DFT results

According to r²SCAN, α-ThSi2-type lanthanum digermanide [I4_1/amd] (+1% uniaxial deformation along [001]) (remark: doubtful) has a density of states N(E) averaged over approximately EF ± 0.2 eV of 0.361 states/eV per atom.
According to PBEsol, W2TaZrGe2 [P4mm] (at the lattice parameters of ZrTaV2Ge2) has a density of states N(E) averaged over approximately EF ± 0.2 eV of 0.499 states/eV per atom.